Calculated properties

crystal & symmetry & system & theory & remark & result \\
\hline
NbH & R-3m & - & r2SCAN+D4 & - & magnetic moment 0.00 Bohr magnetons per atom \\
LiMg₂Ag & Fm3̄m & - & r²SCAN & - & r2SCAN electron-phonon resistivity at 300 K in the lowest-resistivity direction 4.75 μΩ·cm; resistivity ratio of the least conductive to the most conductive direction at the r2SCAN level 1.00; phonon-limited resistivity at 77 K from the Ziman formula (r2SCAN) 0.65 μΩ·cm; temperature coefficient of resistivity (TCR) due to electron-phonon scattering at 300 K 0.380 % per K; Drude momentum relaxation time at T = 300 K calculated with r²SCAN 17.4 fs; Drude plasma frequency calculated with r2SCAN 7.68 eV \\
zinc tellurite & Pbca & temperature: 300 & Boltzmann equation in PET-OMAD, on a structure that the potential relaxed and DFT didn't & - & coherence fraction κ_C/κ_L at 300 K (MLIP, BTE) 28.61 %; τ_4ph⁻¹/τ_tot⁻¹ for heat-carrying phonons at T = 300 K (machine-learned potential, Boltzmann equation) 10.7 %; MFP below which phonons contribute 50% of κ_lat at 300 K (ML potential, BTE) 8.3 nm; κ_L along a at 300 K (MLIP, BTE) 0.99 W m-1 K-1; b-axis lattice thermal conductivity at 300 K (machine-learned interatomic potential, phonon BTE) 1.92 W m-1 K-1; lattice thermal conductivity along [001] at 300 K obtained by solving the BTE with MLIP force constants 1.40 W m-1 K-1 \\
Mn2Co4AlSn & R-3m & (01-18) surface & r²SCAN & - & work function Φ 4.59 eV \\
Sc3S4 & C2/m & - & r2SCAN, from the optical spectrum & - & free-carrier plasma energy 3.29 eV \\
W₇N & C2/m & - & r²SCAN & - & B_0 332 GPa \\
CdRe2O8 & P-3m1 & - & HSE06 with spin-orbit coupling where it matters, averaged at 300 K, over all directions & - & direction-averaged hole mass from HSE06 3.76 m0 \\
Y₄NiAu₃ & Pmm2 & - & r²SCAN & - & D_calc 9.09 g/cm^3; decomposition energy (negative if stable) 12 meV per atom; E_coh 4.71 eV atom⁻¹; DOS at the Fermi level 0.63 per eV per atom \\
CdGaAsS & R3m & - & r2SCAN+rVV10 & - & volume per atom 23.6 Å3/atom \\
FeCrO₃ & R3c & (0001)-oriented surface & r2SCAN+U & may be polar & E_surf 1.72 J/m² \\
InGa₂N₃ & Cc & - & r2SCANh & - & low-frequency dielectric constant 10.6 \\
CdI & P6₃/mmc & - & r2SCAN+rVV10 & - & volume per atom 37.0 Å3/atom \\
YBi7Mo4O24 & P1 & (011) surface & r²SCAN & - & E_surf 0.58 J/m² \\
lead lutetium tantalate & R3 & - & r²SCAN & - & magnetic moment 0.00 Bohr magnetons per atom \\
Zn₂InPS₂ & Cmc2₁ & temperature: 300 & r2SCAN+rVV10 & - & r2SCAN Boltzmann-transport lattice thermal conductivity κ_l along the best-conducting direction at 300 K 23.91 W m-1 K-1; κ_L (avg., isotopically pure, 300 K, r2SCAN-BTE) 23.91 W m-1 K-1; four-phonon scattering rate of heat-carrying phonons normalized to their total rate at 300 K (Boltzmann equation, r2SCAN functional) 21.0 %; κ-weighted median phonon MFP (r2SCAN, BTE, 300 K) 399.1 nm; BTE-calculated LTC along the a axis at 300 K using r2SCAN 23.68 W m-1 K-1; b-axis lattice thermal conductivity at 300 K from the Boltzmann transport equation with r2SCAN 22.38 W m-1 K-1 \\
Ge₂MoN₄ & P6₃/mmc & - & HSE & - & calculated VBM–CBM gap 1.26 eV \\